Simulation summary

Within PBEsol ΔSCF on r2SCAN+rVV10 geometries, an F atom (bonded to W, and to Hf of the surface; one of 2 alike) of intact adsorbed WF6 on clean (-111) face of HfO$_2$ in the monoclinic phase (areal coverage of 0.76 per square nanometer) (remark: its lab check passed, but had no case like this; at best metastable, as a reacted form is lower) is found to have a binding energy E$_b$ of the fluorine 1s level with respect to the vacuum level of the surface without adsorbates (calibrated to one measured line) of 690.22 eV.

Within RPBE ΔSCF on r2SCAN+rVV10 geometries, an F atom (bonded to P; F-P 1.58 Å; one of 2 alike) of gaseous phosphorus pentafluoride (PF5) (isolated molecule) is found to have a F 1s CEBE (vs. vacuum, calibrated to one measured line) of 693.91 eV and a F 1s BE shift (reference: F attached to H in HF vapor) of -0.40 eV.

Within r2SCAN ΔSCF on r2SCAN+rVV10 geometries, an F atom (in F5W; bonded to W, and to Ga of the surface) of the adsorbed product of the step O-H* + WF6 → O-WF5* + HF on amorphous InGaZnO$_4$ with a surface OH density of 6.9 nm⁻² (areal coverage of 0.86 per square nanometer) (remark: its lab check passed, but had no case like this; one small patch, and a learned potential made the glass; the surface is metastable, as it has a lower form; the product may have lower forms) is found to have a binding energy E$_b$ of the fluorine 1s level with respect to the vacuum level of the surface without adsorbates (calibrated to one measured line) of 690.46 eV.

Within HSE06 ΔSCF on r2SCAN+rVV10 geometries, an F atom (bonded to Si) of intact adsorbed SiF2 on amorphous SiO$_2$ with a surface OH density of 4.1 nm⁻² (areal coverage of 0.69 per square nanometer) (remark: its lab check passed, but had no case like this; one small patch, and a learned potential made the glass; the surface is metastable, as it has a lower form; at best metastable, as a reacted form is lower) is found to have a binding energy E$_b$ of the fluorine 1s level with respect to the vacuum level of the surface without adsorbates (calibrated to one measured line) of 691.16 eV.

Within RPBE ΔSCF on r2SCAN+rVV10 geometries, an F atom (bonded to Ti of the surface) of adsorbed atomic F on clean TiN(100) surface (areal coverage of 0.86 per square nanometer) (remark: its lab check passed, but had no case like this) is found to have a F 1s BE (vs. E$_F$, one-point calibration to experiment) of 683.96 eV.

Within PBEsol ΔSCF on r2SCAN+rVV10 geometries, an F atom (in F5Mo; bonded to Mo, and to Al of the surface; F-Mo 2.20 Å, F-surface Al 1.83 Å; one of 2 alike) of reacted MoF6 (split into F5Mo (on Al and Ru) and F (on Al and Ru)) on clean RuAl(110) surface (areal coverage of 1.00 per square nanometer) (remark: its lab check passed, but had no case like this; other products may be lower) is found to have a F 1s BE (vs. E$_F$, one-point calibration to experiment) of 684.52 eV.

An F atom (bonded to Si of the surface) of reacted WF6 (split into F5W (on Si) and F (on Si)) on bare NiSi(010), in the setting Pnma, whose b is the shortest axis (coverage 0.89 per nm²) was studied in RPBE ΔSCF on r2SCAN+rVV10 geometries (remark: its lab check passed, but had no case like this; the thin slab distorts; the surface is metastable, as it has a lower form; other products may be lower), where its F 1s BE (vs. E$_F$, one-point calibration to experiment) equals 684.95 eV.

An F atom (bonded to Si of the surface; 1.4 Å below the adsorbate-free surface's top heavy atom) of reacted XeF2 (split into Xe (with no bond to the surface) and 2 × F (on Si)) on silicon (100) surface in the 2×1 reconstruction with one chlorine atom bonded to each dimer atom (areal coverage of 0.85 per square nanometer) was studied in HSE06 ΔSCF on r2SCAN+rVV10 geometries (remark: its lab check passed, but had no case like this; other products may be lower), where its binding energy E$_b$ of the fluorine 1s level with respect to the vacuum level of the surface without adsorbates (calibrated to one measured line) equals 691.54 eV.

Within PBEsol ΔSCF on r2SCAN+rVV10 geometries, an F atom (bonded to C; one of 6 alike) of intact adsorbed hexafluoroacetylacetone (enol) on amorphous Al$_2$O$_3$ with a surface OH density of 7.2 nm⁻² (areal coverage of 0.90 per square nanometer) (remark: its lab check passed, but had no case like this; one small patch, and a learned potential made the glass; the surface is metastable, as it has a lower form) is found to have a binding energy E$_b$ of the fluorine 1s level with respect to the vacuum level of the surface without adsorbates (calibrated to one measured line) of 693.56 eV.

An F atom (bonded to Si; F-Si 1.62 Å) of intact adsorbed SiF4 on NH$_2$/NH-terminated a-Si$_3$N$_4$ (4.3 NH$_2$ nm⁻², 4.3 NH nm⁻²) (areal coverage of 0.86 per square nanometer) was studied in PBEsol ΔSCF on r2SCAN+rVV10 geometries (remark: its lab check passed, but had no case like this; one small patch, and a learned potential made the glass; the surface is metastable, as it has a lower form; at best metastable, as a reacted form is lower), where its binding energy E$_b$ of the fluorine 1s level with respect to the vacuum level of the surface without adsorbates (calibrated to one measured line) equals 690.09 eV.

An F atom (bonded to Si; one of 2 alike) of intact adsorbed SiF2 on bare NiAl(110) (coverage 1.08 per nm²) was studied in PBEsol ΔSCF on r2SCAN+rVV10 geometries (remark: its lab check passed, but had no case like this), where its F 1s BE (vs. E$_F$, one-point calibration to experiment) equals 685.51 eV.

An F atom (in C5HF6O2; bonded to C; one of 6 alike) of reacted hexafluoroacetylacetone (enol) (split into C5HF6O2 (on Zr) and H (on O)) on hydroxylated (-111) face of monoclinic-phase ZrO$_2$ bearing 4.5 bridging OH groups per square nanometer (areal coverage of 0.75 per square nanometer) was studied in r2SCAN ΔSCF on r2SCAN+rVV10 geometries (remark: its lab check passed, but had no case like this; other products may be lower), where its binding energy E$_b$ of the fluorine 1s level with respect to the vacuum level of the surface without adsorbates (calibrated to one measured line) equals 693.29 eV.

An F atom (bonded to F; one of 2 alike) of gaseous fluorine (F2) (in the isolated-molecule limit) was studied in r2SCAN ΔSCF on r2SCAN+rVV10 geometries, where its F 1s CEBE (vs. vacuum, calibrated to one measured line) equals 696.75 eV, its F 1s BE shift (reference: F attached to H in HF vapor) equals 2.44 eV, its F 1s BE shift, initial-state part (reference: F bonded to H in gas-phase HF) equals 3.16 eV and its final-state term of ΔBE(F 1s) vs. gas-phase HF (reference F bonded to H) equals -0.72 eV.

Within r2SCAN ΔSCF on r2SCAN+rVV10 geometries, an F atom (bonded to 3 Mo of the surface; one of 6 alike) of reacted SF6 (split into S (on Mo) and 6 × F (on Mo)) on bare Mo(110) surface (areal coverage of 0.89 per square nanometer) (remark: its lab check passed, but had no case like this; other products may be lower) is found to have a F 1s BE (vs. E$_F$, one-point calibration to experiment) of 684.66 eV.

Within r2SCAN ΔSCF on r2SCAN+rVV10 geometries, an F atom (bonded to C; one of 3 alike) of intact adsorbed CF3COOH on (111)-oriented CoSi$_2$ with a bare surface ending in the atomic planes Si, Co, Si (areal coverage of 0.91 per square nanometer) (remark: its lab check passed, but had no case like this; at best metastable, as a reacted form is lower) is found to have a F 1s BE (vs. E$_F$, one-point calibration to experiment) of 687.86 eV.

A surface F atom (bonded to Al, and to Hf of the adsorbate; level with the adsorbate-free surface's top heavy atom; one of 2 alike) beside intact adsorbed HfCl4 on AlN(10-10), with one F on each top Al and one H on each top N (areal coverage of 1.08 per square nanometer) was studied in HSE06 ΔSCF on r2SCAN+rVV10 geometries (remark: its lab check passed, but had no case like this), where its binding energy E$_b$ of the fluorine 1s level with respect to the vacuum level of the surface without adsorbates (calibrated to one measured line) equals 692.31 eV.